{"compound": "HfTaNi6", "space_group": "P-6m2", "method": "DFT-PBEsol", "calculated band gap [eV]": 0.00}